Simulation summary

Calculations on CHCHC(O)CHCHC* + O* → CCHCHC(O)CHC* + OH* on Mo(110) with optB88-vdW//rev-vdW-DF2 (remark: the same calculation in rev-vdW-DF2 missed its lab check) yield a barrier height from the separately adsorbed reactants of 1.61 eV.

Calculations on acac* + O* → CH₃C(O)CHC(CH₂)O* + OH* on the Ru(101̄1) surface (acac: acetylacetonate) with rev-vdW-DF2 (remark: this method missed its lab check) yield a barrier height from the separately adsorbed reactants of 1.13 eV.